a (110) superlattice of perovskite BaTiO3 and BaSnO3, 1 and 1 cation planes in turn, stress-free; LDA (remark: not checked against measurements); E − 0.5 E(perovskite BaTiO3) − 0.5 E(perovskite BaSnO3): -19.9 meV per formula unit